Calculated properties

[r2SCAN on r2SCAN+rVV10 geometries] AlN(0001), with three F for every four top Al atoms, surface Al atom (bonded to 3 N and F; 1.8 Å below the adsorbate-free surface's top heavy atom) beside reacted AlCl3 (split into AlCl2 (on Al and F) and Cl (on Al)), coverage 1.00 per nm² (remark: the slab has an unscreened polarization field; other products may be lower): Bader atomic charge q(Al) in the electronic ground state = 2.42 e, Q_Bader of Al (final state, incl. core-hole charge) = 2.68 e
[r2SCAN on r2SCAN+rVV10 geometries] clean (110)-oriented RuAl surface, surface Al atom (bonded to 6 Ru and 3 Al, and to Cl of the adsorbate; level with the adsorbate-free surface's top heavy atom) beside reacted HfCl4 (split into Cl3Hf (on Al and Ru) and Cl (on Al and Ru)), at a coverage of 1.00/nm² (remark: other products may be lower): Bader atomic charge q(Al) in the electronic ground state = 1.91 e, Q_Bader of Al (final state, incl. core-hole charge) = 0.56 e
[r2SCAN on r2SCAN+rVV10 geometries] pristine (0001) facet of β-phase Si3N4, Al atom (bonded to 3 N of the surface) of reacted AlCl3 (split into Al (on N) and 3 × Cl (on Si)), at a coverage of 0.67/nm² (remark: the surface is metastable, as it has a lower form; other products may be lower): Bader atomic charge q(Al) in the electronic ground state = 2.38 e, Q_Bader of Al (final state, incl. core-hole charge) = 2.47 e, extra electrons in the adsorbate's Bader volumes with the core hole relative to the ground state (overestimate of charge transfer) = 0.68
[DFT-r2SCAN] Al_i in amorphous SiO2, total cell charge 0, mean over cells of the lowest-energy site (remark: a learned potential made the glass): atoms-in-molecules (AIM) charge on Al = 2.48 e, net spin magnetization = 1 Bohr magnetons
[DFT-r2SCAN] Mo (Im-3m, no. 229), vacancy-mediated migration of Al, occupying the Mo lattice site, associated with a missing Mo atom: net atomic charge of Al from Bader analysis, lowest-energy state = 0.94 e, Al magnetic moment in the lowest-energy configuration = 0.0 Bohr magnetons, ground-state relaxation volume = -7.0 Å^3, nearest aluminum-molybdenum separation in the lowest-energy state = 2.73 Å
[DFT-r2SCAN] Nb4N3 (I4/mmm, no. 139), point defect Al_i: partial charge on aluminum from Bader analysis = 0.74 e, magnetic moment on the Al atom = 0.0 Bohr magnetons, V_rel = 14.0 Å^3, shortest Al-Nb interatomic distance = 2.36 Å
[r2SCAN on r2SCAN+rVV10 geometries] Ru(0001), with a full layer of H in fcc hollows, Al atom (in C4H10AlO; bonded to O and C, and to 2 Ru of the surface) of reacted AlMe2(OiPr) (split into C4H10AlO (on Ru) and CH4 (with H from the slab, with no bond to the surface)), coverage 0.99 per nm² (remark: other products may be lower): Bader atomic charge q(Al) in the electronic ground state = 2.18 e, Q_Bader of Al (final state, incl. core-hole charge) = 1.61 e, extra electrons in the adsorbate's Bader volumes with the core hole relative to the ground state (overestimate of charge transfer) = 1.37
[DFT-r2SCAN] Al_i in amorphous Na2Si2O5, total cell charge +3, mean over cells of the lowest-energy site (remark: a learned potential made the glass): atoms-in-molecules (AIM) charge on Al = 2.59 e, net spin magnetization = 0 Bohr magnetons